{"compound": "tetragonal Ti-Cr-Ga compound Ti₄CrGa₃", "space_group": "#139", "method": "r2SCAN", "interband ε2 (0.5 eV)": 22, "interband ε2 (0.75 eV)": 32, "interband ε2 (1 eV)": 27, "interband ε2 (1.25 eV)": 24, "interband ε2 (1.5 eV)": 31, "interband ε2 (2 eV)": 29}
{"compound": "Mg2Au6Ga", "space_group": "P42/mnm", "method": "r2SCAN", "elastic constant (C11) [GPa]": 163, "elastic constant (C12) [GPa]": 92.2, "elastic constant (C13) [GPa]": 107, "elastic constant (C33) [GPa]": 135, "elastic constant (C44) [GPa]": 22.1, "elastic constant (C66) [GPa]": 14.9}
{"compound": "Sc5Ni2Cu", "space_group": "I4/mcm", "method": "r2SCAN", "magnetisation [T]": 0.051, "spin polarisation at Fermi level [%]": 12}
{"compound": "trigonal mercury protactinium fluoride Hg₂PaF₆", "space_group": "#162", "method": "r2SCAN", "unscreened plasma energy of free electrons [eV]": 2.86, "least unscreened plasma energy over polarisations [eV]": 0.21, "lowest plasmon [eV]": 1.68, "interband onset [eV]": 2.88, "width of clear window above plasmon [eV]": 1.20, "sunlight absorbed by an opaque piece [%]": 67}
{"compound": "Sr2PdSn8", "space_group": "P4/mmm", "method": "r2SCAN", "volume [Å³/atom]": 26.9}
{"compound": "orthorhombic Sr₂YCu₂MnO₇", "space_group": "#46", "method": "r2SCAN+U", "other spins edge below the valence band top [eV]": 0.19, "other spins edge above the conduction band bottom [eV]": 0.06}
{"compound": "triclinic barium platinum oxide Ba₂Pt₇O₁₈", "space_group": "#2", "method": "r2SCAN", "energy above hull [meV/atom]": 0.0, "cohesive energy [eV/atom]": 4.54, "density [g/cm³]": 9.77, "formation energy with spin-orbit coupling [eV/atom]": -1.050}
{"compound": "NaMnBO3", "space_group": "C2/c", "method": "r2SCAN+U", "largest spin moment within a sphere [μB]": 4.24, "best other order less best altermagnet [meV per magnetic atom]": -4.2}
{"compound": "monoclinic Mg-In-Sn compound MgInSn₄", "space_group": "#12", "method": "r2SCAN", "width of hyperbolic range [eV]": 0.00, "mean interband ε2 from 800 to 2500 nm": 70}
{"compound": "tetragonal La₂PdZnAs₂O₂", "space_group": "#115", "method": "r2SCAN", "remark": "metallic, and in good metals electrons carry most of the heat", "bulk over shear modulus": 2.45, "longitudinal sound speed [km/s]": 4.25, "transverse sound speed [km/s]": 2.18, "mean sound speed [km/s]": 2.45, "Debye temperature [K]": 274, "minimum lattice thermal conductivity [W/(m K)]": 0.68}
{"compound": "monoclinic Na₂(H₆TeO₆)(SO₄)", "space_group": "#9", "method": "r2SCAN", "computed band gap [eV]": 3.87}
{"compound": "monoclinic cesium thallium niobium bromide CsTl₂NbBr₈", "space_group": "#10", "method": "r2SCAN+rVV10", "hole mass (at 2° from c) [m_e]": 0.51, "hole mass (along b) [m_e]": 0.75, "hole mass (at 2° from the normal to the bc plane) [m_e]": 20}